Simulation summary

Compound & Symmetry & Theory & Result \\
\hline
kesterite copper zinc germanium sulfide & I4̄ & rVV10 & E$_{f}$ -0.49 eV atom⁻¹ \\
CeVO4 & I41/amd & r²SCAN+rVV10 & cohesive energy E$_{coh}$ 6.71 eV atom⁻¹ \\